compound & case & functional & remark & energy of the initial state relative to the neutral dangling bond alone and H2 in the gas [eV] \\
\hline
Ge dangling bond back-bonded to three Ge atoms near the GeO$_2$/Ge(111) interface & 1.0 Å into the Ge from interface 1, total charge 0, reaction: Ge• + H2 → Ge-H + H & LC-ωPBE & one path at one site in one model; the released atom ends up bonded, not free; may include a change elsewhere in the stack; the reactants have a lower arrangement; not checked against measurements & 0.45 \\